Q: What does DFT (r2SCAN) give for Nb3Rh in Pm-3n?
A: The mass density is 9.29 g/cm^3, the energy relative to the most stable decomposition products is -28 meV/atom, the E_coh is 6.50 eV/atom and the density of states at the Fermi energy is 0.56 per eV per atom.